- carbon-doped oxide (SiCOH) with one CH3 for every three Si (amorphous Si<sub>30</sub>C<sub>10</sub>O<sub>55</sub>H<sub>30</sub> model), reaction Si-O + HF → Si-F + H-O of one molecule with one Si-O bond, at one 1.62 Å bond picked as typical, with the attacked Si bonded to 4 O, and the leaving O to 2 Si at an angle of 132° to the bond: r2SCAN+rVV10 (remark: the glass is a bond-switching model) theoretical Γ-point band gap of the cell before the molecule is introduced 6.16 eV, theoretical cell bandgap at the Γ point with the molecule adjacent, prior to reaction 6.12 eV, theoretical Γ-point electronic gap of the cell in the reaction's final state 6.29 eV
- doubly H-occupied O vacancy in amorphous In<sub>2</sub>O<sub>3</sub>, 7 sampled sites that can trap electrons, Fermi level at the conduction band minimum: DFT (r2SCAN) (remark: a learned potential made the glass; not checked against measurements) proportion of sites with equilibrium charge state +2 100 %
- wurtzite BeO in P63mc, vacancy of Be, in its lowest form at each charge: DFT (r2SCAN) (remark: not checked against measurements) ΔV<sub>rel</sub> (q = -2, E<sub>F</sub> = E<sub>V</sub>) 5.1 Å³, relaxation volume at charge -2, Fermi level at the bottom of the conduction band -10.7 Å³, slope of defect formation energy vs. (001) biaxial tensile strain, charge state -2, Fermi level at VBM -245 meV/%, strain derivative of the defect formation energy under uniaxial tension along [100], charge state -2, Fermi level at the VBM -92 meV/%
- amorphous Al2O3 with 7.2 OH per nm², reaction O-[C4H12NSi]* + MoOCl4 → O-MoCl4(O[C4H12NSi])* at a full inhibitor layer of bis(dimethylamino)dimethylsilane (bound by SiMe2(NMe2)2 + H* → SiC4H12N* + C2H7N; 1.8 per nm²), 1.11 nm² cell, gas at 10 Pa: transition-state theory on HSE06-D3(BJ)//r2SCAN+rVV10 (remark: not checked against measurements; from a constrained structure, not a true saddle; its electronic state is in doubt; one patch of a glass that a learned potential made; the product can fall back, so it assumes a further step that takes 1 s; the slab has a lower form; with estimated vibrations) log10 of the net rate per site in s⁻¹ at 250 °C, ignoring competing reactions -10.0, log10 of the net rate per site in s⁻¹ at 400 °C, ignoring competing reactions -8.0, log10 of the net rate per site in s⁻¹ at 550 °C, ignoring competing reactions -8.3
- the first intermediate in the aqueous cleavage of the Si-N bond of Si(OH)3-N(SiH3)2 (a cluster model of silicon nitride) by H2F3⁻, 3 further explicit waters, etchant at 1 mol/L, associative path; at this point: adduct: B3LYP-D4/C-PCM r(Si–N_leaving) 1.758 Å, length of the new Si-F bond 1.763 Å, angle between the newly formed bond and the leaving-group bond 90 deg
- β-trisilicon tetranitride in P6<sub>3</sub>/m, Ge–vacancy complex (Ge<sub>Si</sub>–V<sub>N</sub>), on the N site with 3 Si neighbours at a mean 1.74 Å, net spin 0 μB at charge +1 and 1 μB at charge 0, in a metastable form at charge 0: HISS (remark: such values missed their lab check) emission FWHM at 0 K for electron capture in charge state +1 0.54 eV, emission linewidth at 0 K for hole capture by the 0 charge state 0.54 eV
- the aqueous equilibrium [Zr(OH)2(H2O)6]²⁺ + C5H8O2 ⇌ [Zr(C5H7O2)(OH)(H2O)4]²⁺ + 3 H2O, ligand, in any protonation state: acetylacetonate: LC-ωPBE-D3(BJ)/SMD//B3LYP-D4 with no outer waters (remark: not checked against measurements, and ωB97M-V/SMD's mean absolute error on binding constants is 8.1 log units) log_10 K (25 °C) 9.0
- Pt<sub>2</sub>NiGe in Fmmm, r2SCAN structure, axes a < b < c: DFT (PBEsol) G/A (ballistic) across (001) 0.146 ×10¹⁵ S/m², G/A (ballistic) across (100) 0.133 ×10¹⁵ S/m², G/A (ballistic) across (010) 0.161 ×10¹⁵ S/m², G/A (ballistic) across (110) 0.160 ×10¹⁵ S/m², G/A (ballistic) across (101) 0.151 ×10¹⁵ S/m², G/A (ballistic) across (011) 0.160 ×10¹⁵ S/m²
- dried amorphous SiO<sub>2</sub> surface exposing strained Si sites (free OH density 1.4 nm⁻²), PH3 adsorbed, 1.45 nm² cell: ωB97M-V//r2SCAN+rVV10 (remark: not checked against measurements; one patch of a glass that a learned potential made; the slab has a lower form) molecular ΔE<sub>ads</sub> (negative for binding) -0.55 eV
- InGaZnO<sub>4</sub> (amorphous, low density, 5.53 g/cm³), In atom (neighbours O at 2.05, 2.18, 2.20 and 2.31 Å; nearest metal Zn at 3.04 Å; 1.93 Å from the defect) with the most spin in its sphere at an O vacancy holding one H (charge 0; as H on metal; the missing O was bonded to 2 In and 1 Zn; nearest metals In at 1.9 Å, In at 2.3 Å, Zn at 2.4 Å, In at 3.2 Å and Zn at 3.3 Å): HSE06 on r2SCAN geometries (remark: a learned potential made the glass; this form is never the stable one in HSE06) s-orbital spin population in the atom's PAW sphere 0.173 electrons, atomic p spin population (PAW sphere) 0.098 electrons, net spin of d character in the atom's projector augmented-wave sphere 0.006 electrons
- aluminium nitride, interstitial N (N<sub>i</sub>), charge +3, atom: Al with 3 N at 1.81 Å, 2.4 Å from the defect: HSE06 ΔSCF on r2SCAN geometries (remark: such values missed their lab check, which had only other elements) Al 2p core-level binding energy shift from the defect-free crystal 2.27 eV
- hydrogen-terminated silicon (110) with one Si-H bond per top-layer atom, etch step (*Si)SiF3 + HF(g) + NH3(g) → *SiH + NH3(g) + SiF4(g) (HF breaking the last Si-Si back bond, with NH3 as the proton's relay; once the site has reacted with 2 HF), 1.25 nm² cell: r2SCAN+rVV10 zero-point correction to the activation barrier (from an intermediate) -0.02 eV, transition-state ZPVE relative to that of the separated reactants 0.14 eV, vibrational zero-point term in the energy of co-adsorption of both unreacted molecules 0.15 eV